Simulation summary

scalar-relativistic r2SCAN predicts that an isolated neutral Fe–Ba atom pair (spin-polarized (unrestricted), lowest state found) has a net number of unpaired electrons at 1.5 Å of 0.00, a net number of unpaired electrons at 1.6 Å of 0.00, a net number of unpaired electrons at 1.8 Å of 2 and a net number of unpaired electrons at 2 Å of 2.
scalar-relativistic Hartree-Fock gives an isolated pair of neutral Ar and Ru atoms (lowest electronic state found, spin-unrestricted) (remark: unlike r2SCAN's) a net number of unpaired electrons at 1 Å of 0.00, a net number of unpaired electrons at 1.8 Å of 4 and a net number of unpaired electrons at 2 Å of 4.
scalar-relativistic ωB97M-V predicts that an isolated neutral Cl–Ag atom pair (spin-polarized (unrestricted), lowest state found) (remark: unlike r2SCAN's) has a net number of unpaired electrons at 0.4 Å of 0.00.
scalar-relativistic ωB97M-V gives an isolated neutral K–Sc atom pair (spin-polarized (unrestricted), lowest state found) (remark: unlike r2SCAN's) a net number of unpaired electrons at 0.25 Å of 0.00.
scalar-relativistic r2SCAN gives an isolated neutral Pd–Ta atom pair (spin-polarized (unrestricted), lowest state found) a net number of unpaired electrons at 1.6 Å of 3, a net number of unpaired electrons at 1.8 Å of 3, a net number of unpaired electrons at 2 Å of 3 and a net number of unpaired electrons at 2.2 Å of 3.
scalar-relativistic r2SCAN gives an isolated neutral Sr–Rh atom pair (spin-polarized (unrestricted), lowest state found) a net number of unpaired electrons at 0.8 Å of 1, a net number of unpaired electrons at 0.9 Å of 1, a net number of unpaired electrons at 1 Å of 1, a net number of unpaired electrons at 1.1 Å of 1, a net number of unpaired electrons at 1.2 Å of 1 and a net number of unpaired electrons at 1.3 Å of 1.
scalar-relativistic r2SCAN predicts that an isolated neutral Na–Al atom pair (spin-polarized (unrestricted), lowest state found) has a net number of unpaired electrons at 0.1 Å of 0.00, a net number of unpaired electrons at 0.125 Å of 0.00, a net number of unpaired electrons at 0.15 Å of 0.00, a net number of unpaired electrons at 0.2 Å of 0.00, a net number of unpaired electrons at 0.25 Å of 0.00 and a net number of unpaired electrons at 0.3 Å of 0.00.
scalar-relativistic MP2 gives an isolated pair of neutral Cd and Ba atoms (lowest electronic state found, spin-unrestricted) (remark: unlike r2SCAN's) a net number of unpaired electrons at 2.8 Å of 0.00 and a net number of unpaired electrons at 3 Å of 0.00.
scalar-relativistic r2SCAN predicts that an isolated neutral K–Zr atom pair (spin-polarized (unrestricted), lowest state found) has a net number of unpaired electrons at 1.3 Å of 3, a net number of unpaired electrons at 1.4 Å of 3, a net number of unpaired electrons at 1.5 Å of 3, a net number of unpaired electrons at 1.6 Å of 3, a net number of unpaired electrons at 1.8 Å of 3 and a net number of unpaired electrons at 2 Å of 3.
scalar-relativistic LDA gives an isolated neutral Ba–Lu atom pair (spin-polarized (unrestricted), lowest state found) (remark: unlike r2SCAN's) a net number of unpaired electrons at 0.5 Å of 3, a net number of unpaired electrons at 1.3 Å of 1, a net number of unpaired electrons at 1.4 Å of 3, a net number of unpaired electrons at 1.5 Å of 3 and a net number of unpaired electrons at 2.2 Å of 1.
scalar-relativistic r2SCAN predicts that an isolated pair of neutral V and Ir atoms (lowest electronic state found, spin-unrestricted) has a net number of unpaired electrons at 0.3 Å of 4, a net number of unpaired electrons at 0.35 Å of 2, a net number of unpaired electrons at 0.4 Å of 0.00, a net number of unpaired electrons at 0.45 Å of 2, a net number of unpaired electrons at 0.5 Å of 4 and a net number of unpaired electrons at 0.6 Å of 4.
scalar-relativistic r2SCAN predicts that an isolated neutral F–Ba atom pair (spin-polarized (unrestricted), lowest state found) has a net number of unpaired electrons at 0.5 Å of 3, a net number of unpaired electrons at 0.6 Å of 1, a net number of unpaired electrons at 0.7 Å of 1, a net number of unpaired electrons at 0.8 Å of 1, a net number of unpaired electrons at 0.9 Å of 1 and a net number of unpaired electrons at 1 Å of 1.
scalar-relativistic PBE0 predicts that an isolated neutral Sb–Cs atom pair (spin-polarized (unrestricted), lowest state found) (remark: unlike r2SCAN's) has a net number of unpaired electrons at 0.6 Å of 2 and a net number of unpaired electrons at 0.9 Å of 2.
scalar-relativistic LDA gives an isolated neutral Ar–Hf atom pair (spin-polarized (unrestricted), lowest state found) (remark: unlike r2SCAN's) a net number of unpaired electrons at 1.5 Å of 2.
scalar-relativistic LDA predicts that an isolated pair of neutral C and F atoms (lowest electronic state found, spin-unrestricted) (remark: unlike r2SCAN's) has a net number of unpaired electrons at 0.05 Å of 1 and a net number of unpaired electrons at 0.15 Å of 1.
scalar-relativistic MP2 gives an isolated neutral P–La atom pair (spin-polarized (unrestricted), lowest state found) (remark: unlike r2SCAN's) a net number of unpaired electrons at 0.5 Å of 0.00 and a net number of unpaired electrons at 1.4 Å of 0.00.
scalar-relativistic PBE0 predicts that an isolated pair of neutral Mn and Y atoms (lowest electronic state found, spin-unrestricted) (remark: unlike r2SCAN's) has a net number of unpaired electrons at 0.3 Å of 2, a net number of unpaired electrons at 0.45 Å of 2, a net number of unpaired electrons at 0.5 Å of 0.00 and a net number of unpaired electrons at 2.2 Å of 4.
scalar-relativistic r2SCAN gives an isolated neutral Ca–Mn atom pair (spin-polarized (unrestricted), lowest state found) (remark: spin-contaminated, so the true ground state's may differ) a net number of unpaired electrons at 1.8 Å of 3, a net number of unpaired electrons at 2 Å of 3, a net number of unpaired electrons at 2.2 Å of 3, a net number of unpaired electrons at 2.4 Å of 5, a net number of unpaired electrons at 2.6 Å of 5 and a net number of unpaired electrons at 2.8 Å of 5.
scalar-relativistic r2SCAN gives an isolated pair of neutral Cd and Re atoms (lowest electronic state found, spin-unrestricted) a net number of unpaired electrons at 1.8 Å of 3, a net number of unpaired electrons at 2 Å of 5, a net number of unpaired electrons at 2.2 Å of 5, a net number of unpaired electrons at 2.4 Å of 5, a net number of unpaired electrons at 2.6 Å of 5 and a net number of unpaired electrons at 2.8 Å of 5.
scalar-relativistic r2SCAN predicts that an isolated pair of neutral Li and Ir atoms (lowest electronic state found, spin-unrestricted) has a net number of unpaired electrons at 0.125 Å of 0.00, a net number of unpaired electrons at 0.15 Å of 0.00, a net number of unpaired electrons at 0.2 Å of 0.00, a net number of unpaired electrons at 0.25 Å of 0.00, a net number of unpaired electrons at 0.3 Å of 0.00 and a net number of unpaired electrons at 0.35 Å of 0.00.
scalar-relativistic Hartree-Fock gives an isolated neutral Pd–Pt atom pair (spin-polarized (unrestricted), lowest state found) (remark: unlike r2SCAN's) a net number of unpaired electrons at 0.45 Å of 2, a net number of unpaired electrons at 0.7 Å of 2, a net number of unpaired electrons at 1.4 Å of 4 and a net number of unpaired electrons at 1.6 Å of 4.
scalar-relativistic r2SCAN gives an isolated pair of neutral P and Ru atoms (lowest electronic state found, spin-unrestricted) a net number of unpaired electrons at 1.8 Å of 1 and a net number of unpaired electrons at 2 Å of 3.
scalar-relativistic r2SCAN gives an isolated neutral He–Ar atom pair (spin-polarized (unrestricted), lowest state found) a net number of unpaired electrons at 1 Å of 0.00, a net number of unpaired electrons at 1.1 Å of 0.00, a net number of unpaired electrons at 1.2 Å of 0.00, a net number of unpaired electrons at 1.3 Å of 0.00, a net number of unpaired electrons at 1.4 Å of 0.00 and a net number of unpaired electrons at 1.5 Å of 0.00.
scalar-relativistic r2SCAN predicts that an isolated neutral Mn–In atom pair (spin-polarized (unrestricted), lowest state found) (remark: spin-contaminated, so the true ground state's may differ) has a net number of unpaired electrons at 1.6 Å of 4, a net number of unpaired electrons at 1.8 Å of 4, a net number of unpaired electrons at 2 Å of 4, a net number of unpaired electrons at 2.2 Å of 4, a net number of unpaired electrons at 2.4 Å of 4 and a net number of unpaired electrons at 2.6 Å of 4.
scalar-relativistic r2SCAN gives an isolated pair of neutral Al and Sb atoms (lowest electronic state found, spin-unrestricted) a net number of unpaired electrons at 1.2 Å of 0.00, a net number of unpaired electrons at 1.3 Å of 0.00, a net number of unpaired electrons at 1.4 Å of 0.00, a net number of unpaired electrons at 1.5 Å of 0.00, a net number of unpaired electrons at 1.6 Å of 0.00 and a net number of unpaired electrons at 1.8 Å of 0.00.
scalar-relativistic r2SCAN gives an isolated neutral Mo–Lu atom pair (spin-polarized (unrestricted), lowest state found) a net number of unpaired electrons at 1.4 Å of 1, a net number of unpaired electrons at 1.5 Å of 1, a net number of unpaired electrons at 1.6 Å of 1, a net number of unpaired electrons at 1.8 Å of 3 and a net number of unpaired electrons at 2 Å of 3.
scalar-relativistic ωB97M-V predicts that an isolated neutral Lu–Au atom pair (spin-polarized (unrestricted), lowest state found) (remark: unlike r2SCAN's) has a net number of unpaired electrons at 0.45 Å of 0.00, a net number of unpaired electrons at 0.6 Å of 2 and a net number of unpaired electrons at 1.5 Å of 0.00.
scalar-relativistic CCSD(T) predicts that an isolated pair of neutral Ag and Re atoms (lowest electronic state found, spin-unrestricted) (remark: unlike r2SCAN's) has a net number of unpaired electrons at 1.4 Å of 2.
scalar-relativistic r2SCAN predicts that an isolated pair of neutral Se and Kr atoms (lowest electronic state found, spin-unrestricted) has a net number of unpaired electrons at 3.5 Å of 2.
scalar-relativistic CCSD(T) gives an isolated neutral Ga–Sr atom pair (spin-polarized (unrestricted), lowest state found) (remark: unlike r2SCAN's) a net number of unpaired electrons at 0.8 Å of 1.
scalar-relativistic LDA predicts that an isolated pair of neutral La and Pt atoms (lowest electronic state found, spin-unrestricted) (remark: unlike r2SCAN's) has a net number of unpaired electrons at 0.45 Å of 1, a net number of unpaired electrons at 0.7 Å of 3 and a net number of unpaired electrons at 0.8 Å of 3.
scalar-relativistic MP2 predicts that an isolated pair of neutral Y and Hf atoms (lowest electronic state found, spin-unrestricted) (remark: unlike r2SCAN's) has a net number of unpaired electrons at 1.6 Å of 1.